NbMo6S8 (R-3): theory against experiment

Band gap: calculated: r2SCAN meta-GGA 0.00 eV | experiment: 0 eV (Chevrel phase, a metal, no gap)